With r2SCAN, we obtain for BaCaSn2 (Pmn21) a theoretical band-gap energy of 0.00 eV.

With B3LYP, we obtain for triclinic Cu$_{12}$SnSi$_5$O$_{18}$ (P1, no. 1) (no spin) a ΔE$_f$ of -1.59 eV atom⁻¹.